Computed values

We ran GGA-PBEsol on BaSeF6 [C2, #5] and found that its ΔHf is -2.6 eV atom⁻¹.

We ran r²SCAN-L on Re3Ge [I4/mmm, #139] (remark: doubtful: it includes the strain energy of another functional's geometry) and found that its ΔHf is 0.4 eV atom⁻¹.

We ran r²SCAN on Ba6Ni5O15 [R32, #155] and found that its ΔHf is -2.1 eV atom⁻¹.

We ran DFT-LDA on Cs3RhClF5 [Cm, #8] (remark: doubtful: it includes the strain energy of another functional's geometry) and found that its ΔHf is -2.3 eV atom⁻¹.

When Lu6As3Sb2Bi [C2/m, #12] is calculated with GGA-PBEsol, the ΔHf is -1.2 eV atom⁻¹.

When SrScSb [I4/mmm] is calculated with LAK (remark: doubtful: it includes the strain energy of another functional's geometry), the ΔHf is -0.8 eV atom⁻¹.

When LaHBrI [P3m1, #156] is calculated with r²SCAN+D3(BJ), the ΔHf is -1.9 eV atom⁻¹.

When Pb2MgSi2O7 [P-42_1m, #113] is calculated with r²SCAN, the ΔHf is -2.5 eV atom⁻¹.

When TiMo2SiN2 [P4mm, #99] is calculated with DFT-LDA (remark: doubtful: it includes the strain energy of another functional's geometry), the ΔHf is -0.7 eV atom⁻¹.

When Sc3Ru4Sb [R-3m] is calculated with r²SCAN, the ΔHf is -0.6 eV atom⁻¹.

When AgAlZr2O6 [Pmm2, #25] is calculated with SevenNet-l3i5+D3(BJ) (machine-learned potential), the ΔHf is -2.5 eV atom⁻¹.

When Cs2Cu2ZrTe4 [P1, #1] is calculated with PET-OMAD-S (machine-learned potential), the ΔHf is -0.6 eV atom⁻¹.

When Ga2Al4P5As [Cm, #8] is calculated with r²SCAN, the ΔHf is -0.7 eV atom⁻¹.

When CsNaI2O6 [Pm, #6] is calculated with MACE-MPA-0+D3(BJ) (machine-learned potential), the ΔHf is -1.2 eV atom⁻¹.

When Fe3Al4 [I4/mmm, #139] is calculated with SevenNet-l3i5 (machine-learned potential), the ΔHf is -0.3 eV atom⁻¹.

When ZrNi2Zn3 [P6/mmm, #191] is calculated with HSE (remark: doubtful: it includes the strain energy of another functional's geometry), the ΔHf is -0.3 eV atom⁻¹.

When Cd2Hg2SeTe3 [Amm2, #38] is calculated with MACE-MPA-0 (machine-learned potential), the ΔHf is -0.4 eV atom⁻¹.

When Au4AgCuAl2 [R-3m, #166] is calculated with PET-OMat-S (machine-learned potential), the ΔHf is -0.2 eV atom⁻¹.

We ran HSE on Ac2SeTeF2 [P-3m1] and found that its ΔHf is -3.2 eV atom⁻¹.

We ran AM05 on Hf2NbTe6 [C2/m, #12] (remark: doubtful: it includes the strain energy of another functional's geometry) and found that its ΔHf is -0.6 eV atom⁻¹.

When Cd2In2O5 [R3m] is calculated with HSE, the ΔHf is -1.3 eV atom⁻¹.

When LaPt2As [I-42d, #122] is calculated with HSE, the ΔHf is -1.0 eV atom⁻¹.

When Pb2Hg3SeTe4 [I4mm] is calculated with r²SCAN, the ΔHf is -0.2 eV atom⁻¹.

When TiS2 (P-3m1) is measured, the formation enthalpy is -407.1 kJ/mol (298 K). We ran PET-OMat-S (machine-learned potential) on TiS2 [Pa-3, #205] (remark: doubtful: it includes the strain energy of another functional's geometry) and found that its ΔHf is -1.0 eV atom⁻¹.